DFT results

1. Si0.5Ge0.5(100), with OH on each dimer's Si and H on its Ge, on alternate sides of the row, after replacing 0.8 OH per nm² by F, reaction OH(surface) + 1/2 F2(g) → F(surface) + 1/2 O2(g) + 1/2 H2(g), 1.23 nm² supercell: r²SCAN+rVV10 (remark: this method missed its lab check on metals; one random arrangement of the alloy) average reaction energy from zero to this coverage -0.73 eV
2. P at the Σ5 (210)[001] symmetric tilt grain boundary in fcc Ir, most stable site, one solute atom per 0.83 nm²: r2SCAN distance between the phosphorus solute and its closest iridium neighbor 2.29 angstrom, Bader charge on the P solute atom 0.22 e, V_Voronoi of the P solute 14.0 Å^3
3. OH- and H-passivated Si(100)-(2×1) with one of each on every dimer and the OH groups lined up on a single side of the row, reaction OH* + aniline → NHPh* + H2O, surface cell area 1.18 nm², p = 10 Pa: transition-state theory on optB88-vdW//r²SCAN+rVV10 (remark: r2SCAN+rVV10 missed its lab check on sticking probabilities; with estimated vibrations) activation energy for reaction out of the adsorbed state from the Arrhenius equation at 250 °C 1.46 eV, base-10 logarithm of the unimolecular rate constant from the adsorbed state in s⁻¹ at 250 °C -2.0, log10 of the reverse rate constant in s⁻¹ at 250 °C 2.6, log10 of the reaction probability per surface collision at 250 °C -12.4
4. non-crystalline InGaZnO4 formed by cooling at 3 kelvin per picosecond, In atom (with a share of the trapped electrons; neighbours O at 2.14, 2.31 and 2.35 Å; nearest metal Zn at 2.77 Å; 2.56 Å from the defect) at interstitial H (charge -1; as a hydroxyl; nearest metals Ga at 2.4 Å, In at 2.6 Å, Ga at 2.7 Å, Ga at 2.9 Å and Zn at 3.1 Å): r2SCAN (remark: a learned potential made the glass; metals trap two of the electrons, and in HSE06 such forms are almost never as stable as charge +1) n_s(defect) − n_s(no defect) within the same atom's sphere 0.26
5. dissociative electron attachment to gas-phase AgCl(CO) producing AgCl⁻ and CO: CCSD(T)//ωB97X-D3(BJ) (remark: not checked against measurements) E_th (thermochemical, 0 K) -0.43 eV
6. H elimination from cyclo[CH2CH2CHCHCH]* to give CpH* and H* over Al-terminated Al3Ta(110): harmonic transition-state theory on optB88-vdW//rev-vdW-DF2 (remark: the same calculation in rev-vdW-DF2 missed its lab check on barriers) log₁₀ of the forward rate constant k_f (s⁻¹) at 200 °C 1.1, log₁₀ of the forward rate constant k_f (s⁻¹) at 300 °C 3.2, log₁₀ of the forward rate constant k_f (s⁻¹) at 400 °C 4.8, base-10 logarithm of the per-site reverse rate constant in s⁻¹ at 300 °C and unit coverages 8.9
7. amorphous Al2O3 on cubic bixbyite In2O3(001), Al atom (bonded to 4 O at 1.75 to 1.81 Å; 2.1 Å from the defect's centre; 2.0 Å into the amorphous Al2O3 from the interface) at an O vacancy (charge +2; 1.2 Å into the amorphous Al2O3 from the interface) in a stack: r²SCAN ΔSCF on HSE06 geometries (remark: atoms' shifts narrowly missed their lab check; one small model of the interface; the frozen core made Al's shifts 12% off in test molecules; not converged with the cell's size) ΔE_B(Al 2p) relative to the same atom in the defect-free system 1.11 eV
8. a shorted capacitor of polar (Pca21) HfO2 (001) between N-ended VN(111) electrodes, 8 cation planes thick, rock-salt VN strained to fit the film, abrupt single-domain model, polarization counted from cubic fluorite: r²SCAN+rVV10 (remark: not checked against measurements; an electrode reconstructed) out-of-plane polarization change ΔP_z from cubic fluorite to the film-center structure at zero field 72.3 μC/cm2, electric displacement D at the film center 76.3 μC/cm2, out-of-plane strain at the film centre with respect to bulk constrained to the same in-plane lattice -0.9 %